{"formula": "monoclinic NbSe2Br2", "sg": "C2/m", "case": "2D slab, 2L", "xc": "HISS+SOC", "E_vac − E_VBM [eV]": 6.16}
{"formula": "rhombohedral Li4SrAs2", "sg": "R-3m", "case": "(11-20) facet, 10.9 Å thick film", "xc": "SCAN", "E_vac − E_VBM [eV]": 4.04}
{"formula": "orthorhombic calcium orthostannate", "sg": "Pbam", "case": "(1 0 0) facet, 5.7 Å thick film", "xc": "r2SCAN+rVV10", "E_vac − E_VBM [eV]": 5.50}
{"formula": "monoclinic Bi3InSb2Te9", "sg": "Cm", "case": "2D slab, 1-layer", "xc": "rVV10", "remark": "doubtful", "E_vac − E_VBM [eV]": 5.37}
{"formula": "rhombohedral Ge6SnTe8", "sg": "R-3", "case": "2D slab, 2L", "xc": "r2SCAN+rVV10", "E_vac − E_VBM [eV]": 5.19}
{"formula": "Cs2SrMnBr6", "sg": "P-3m1", "case": "(10-10) surface, 20.0 Å film", "xc": "HISS", "E_vac − E_VBM [eV]": 6.65}
{"formula": "rhombohedral ZnRhF6", "sg": "R-3", "case": "(10-10) facet, 4.3 Å thick film", "xc": "r²SCAN", "E_vac − E_VBM [eV]": 8.83}
{"formula": "rhombohedral ZrSHBr", "sg": "R3m", "case": "2D slab, 2L", "xc": "r2SCAN+D3(BJ)-ATM", "remark": "doubtful", "E_vac − E_VBM [eV]": 7.01}